Task: estimate the r²SCAN result for monoclinic Sc₅HfN₅ in C2/m.
Answer: bulk modulus K 193 GPa